{"formula": "a-InGaZnO4 (cooling rate 270 K/ps)", "case": "O atom (bonded to 3 Ga; 3.40 Å from the defect) at interstitial H (charge -1; as H on metal; nearest metals Ga at 1.6 Å, Zn at 2.5 Å, Zn at 2.8 Å, Ga at 3.1 Å and Ga at 3.2 Å)", "xc": "HSE06 on r2SCAN geometries", "remark": "such values missed their lab check; a learned potential made the glass; usually not the lowest form at this charge", "quadrupole coupling C_Q of ¹⁷O [MHz]": 6.62}